{"compound": "free-standing (110) slab of cubic (Fm-3m) ZrO₂ with 3 cation layers", "system": "bare slab, symmetry preserved", "method": "r2SCAN on r2SCAN+rVV10 geometries", "remark": "not checked against measurements; keeps its phase only while its symmetry is held", "surface energy γ (mean of both faces) [J/m^2]": 1.83, "relative energy with the bulk monoclinic (P21/c) phase set to zero [meV per cation]": 1555.2, "unsigned vacuum potential jump ΔV_vac between opposite faces [eV]": 0.00}
{"compound": "polar o-phase (Pca21) HfO₂ (010) film with 4 layers of metal ions and vacuum on both sides", "system": "bulk polarization along c, pristine surfaces", "method": "r2SCAN on r2SCAN+rVV10 geometries", "remark": "not checked against measurements; it may have no barrier to the lower form; only metastable", "surface energy γ (mean of both faces) [J/m^2]": 2.06, "relative energy with the bulk monoclinic (P21/c) phase set to zero [meV per cation]": 909.8, "unsigned vacuum potential jump ΔV_vac between opposite faces [eV]": 0.00}
{"compound": "polar o-phase (Pca21) Hf₀.₅Zr₀.₅O₂ (100) film with 6 layers of metal ions and vacuum on both sides", "system": "c-axis polarization, alternating hafnium and zirconium planes, NH₃ uptake of 2 per 26 Å² per side", "method": "one-shot HSE06 on r2SCAN+rVV10 orbitals and geometries", "remark": "not checked against measurements", "surface energy γ (mean of both faces, relative to the crystal and free NH3 at 0 K) [J/m^2]": 0.63, "excess energy over the bulk monoclinic (P21/c) polymorph and free NH₃ molecules at 0 K [meV per cation]": 232.9, "bulk energy of the parent phase with respect to monoclinic P21/c bulk [meV per cation]": 66.1, "reaction energy per NH₃ taken up by the bare film (negative if exothermic) [eV]": -0.655}